DFT results

crystal & system & method & remark & work function of the unfunctionalized surface [eV] \\
\hline
pristine Ni(111) & ordered monolayer of the phosphonic acid C11H25O4P (R-PO(OH)2 → RPO3H* + ½ H2, R = 11-hydroxyundecyl), 3.85 molecules per nm², 1 per cell & optB88-vdW on rev-vdW-DF2 geometries & not checked against measurements; noisy by about 0.05 eV & 5.39 \\
pristine Al(111) & ordered monolayer of the phosphonic acid C2H7O3P (R-PO(OH)2 → RPO3H* + ½ H2, R = ethyl), 4.84 molecules per nm², 1 per cell & optB88-vdW on rev-vdW-DF2 geometries & not checked against measurements; noisy by about 0.05 eV & 4.26 \\
bare Au(111) & ordered monolayer of the amine C18H39N (R-NH2 → RNH2*, R = octadecyl), 5.49 molecules per nm², 2 per cell & optB88-vdW on rev-vdW-DF2 geometries & not checked against measurements; noisy by about 0.05 eV; without the herringbone reconstruction & 5.49 \\
pristine Ir(111) & ordered monolayer of the thiol C11H24S (R-SH → RS* + ½ H2, R = undecyl), 4.49 molecules per nm², 2 per cell & rev-vdW-DF2 & not checked against measurements & 5.78 \\
bare Ta(110) & ordered monolayer of the carboxylic acid C7HF5O2 (R-COOH → RCOO* + ½ H2, R = pentafluorophenyl), 3.72 molecules per nm², 2 per cell & optB88-vdW on rev-vdW-DF2 geometries & not checked against measurements; noisy by about 0.05 eV & 4.99 \\
pristine Ta-terminated θ-TaN (0001) surface & ordered monolayer of the phosphonic acid C4H11O3P (R-PO(OH)2 → RPO3H* + ½ H2, R = butyl), 4.48 molecules per nm², 1 per cell & r2SCAN+rVV10 on rev-vdW-DF2 geometries & not checked against measurements & 5.25 \\
pristine Re(0001) & ordered monolayer of the amine C18H39N (R-NH2 → RNH2*, R = octadecyl), 4.36 molecules per nm², 2 per cell & optB88-vdW on rev-vdW-DF2 geometries & not checked against measurements; noisy by about 0.05 eV & 5.26 \\
bare Ru(0001) & ordered monolayer of the alcohol C10H5F17O (R-OH → RO* + ½ H2, R = 1H,1H,2H,2H-perfluorodecyl), 2.65 molecules per nm², 1 per cell & optB88-vdW on rev-vdW-DF2 geometries & not checked against measurements; noisy by about 0.05 eV & 5.33 \\
bare (110)-oriented NiAl surface & ordered monolayer of the sulfonic acid C8H18O3S (R-SO3H → RSO3* + ½ H2, R = octyl), 3.46 molecules per nm², 2 per cell & optB88-vdW on rev-vdW-DF2 geometries & not checked against measurements; noisy by about 0.05 eV & 4.89 \\
pristine Ti(0001) & ordered monolayer of the thiol C10H5F17S (R-SH → RS* + ½ H2, R = 1H,1H,2H,2H-perfluorodecyl), 2.69 molecules per nm², 1 per cell & rev-vdW-DF2 & not checked against measurements; r2SCAN+rVV10's magnetism here may be an artefact & 4.56 \\
bare CoSi2(111), ending in a Si-Co-Si trilayer & ordered monolayer of the carboxylic acid C19H38O2 (R-COOH → RCOO* + ½ H2, R = octadecyl), 4.1 molecules per nm², 2 per cell & optB88-vdW on rev-vdW-DF2 geometries & not checked against measurements; noisy by about 0.05 eV & 5.32 \\
bare WC(0001), ending in W & ordered monolayer of the thiol C6H6S (R-SH → RS* + ½ H2, R = phenyl), 4.55 molecules per nm², 2 per cell & optB88-vdW on rev-vdW-DF2 geometries & not checked against measurements; noisy by about 0.05 eV & 5.10 \\
pristine Rh(111) & ordered monolayer of the thiol C6H5F9S (R-SH → RS* + ½ H2, R = 1H,1H,2H,2H-perfluorohexyl), 2.3 molecules per nm², 1 per cell & optB88-vdW on rev-vdW-DF2 geometries & not checked against measurements; noisy by about 0.05 eV & 5.46 \\